Simulation summary

Zr2Ti3VO2 in Imm2, -2.4% uniaxial strain along [010]
functional: PBEsol+U
density of electronic states g(E) within roughly 0.2 eV on either side of the Fermi level: 0.613 states/eV per atom

PtSbTe in Pmn21
functional: DFT (r2SCAN)
density of electronic states g(E) within roughly 0.2 eV on either side of the Fermi level: 0.505 states/eV per atom
direction-averaged ωp: 4.428 eV
bulk resistivity × MFP, directional mean: 16.12 10⁻¹⁶ Ω m²

BaPdIn in P-6m2
functional: SG4
density of electronic states g(E) within roughly 0.2 eV on either side of the Fermi level: 0.784 states/eV per atom
mean Fermi velocity ⟨vF⟩: 4.611 10⁵ m/s
direction-averaged ωp: 4.462 eV
basal-plane Drude plasma energy ħω_p: 4.851 eV
unscreened plasma frequency along c: 3.558 eV
bulk resistivity × MFP, directional mean: 15.91 10⁻¹⁶ Ω m²

Ag3Pt5 in Amm2
functional: r2SCAN+rVV10+SOC
remark: doubtful
density of electronic states g(E) within roughly 0.2 eV on either side of the Fermi level: 0.715 states/eV per atom